First-principles data

| Crystal | Space group | Theory | Result |
|---|---|---|---|
| chalcopyrite MgSnP2 | - | r²SCAN+rVV10 | atomic volume 25 Å³ per atom |
| YMo2SbO9 | C2/c | r²SCAN+rVV10, without spin-orbit coupling, over all directions | CBM effective mass 2.60 m₀ |
| Ti3V2Ge3 | P63/mcm | r²SCAN, with independent particles | extinction coefficient k of the film at 193 nm 2.28; film n at 193 nm 2.16; thickness for OD 3 at 193 nm 46 nm |
| Ag2MnSnS4 | I-4 | r²SCAN, with HSE06's ε∞ | static dielectric constant ε0 8 |